Simulation summary

## copper (Fm-3m), pulled along [111] under a steady isostatic pressure of 4 GPa, otherwise free to deform, stress and strain zeroed after pressurization
r²SCAN results
bond length d of the most stretched Cu–Cu pair at a tensile strain of 0%: 2.507 angstrom
bond length d of the most stretched Cu–Cu pair at a tensile strain of 1%: 2.522 angstrom
bond length d of the most stretched Cu–Cu pair at a tensile strain of 2.5%: 2.544 angstrom
bond length d of the most stretched Cu–Cu pair at a tensile strain of 5%: 2.583 angstrom
bond length d of the most stretched Cu–Cu pair at a tensile strain of 7.5%: 2.622 angstrom
bond length d of the most stretched Cu–Cu pair at a tensile strain of 10%: 2.663 angstrom